Computed values

bcc Mo bicrystal with Ni at its Σ3 (110) twist boundary, substitutional at the most open Mo site, one solute per 0.84 nm² / r²SCAN (remark: this method missed its lab check) / E_seg relative to a substitutional site in bulk Mo (negative if bound): -0.14 eV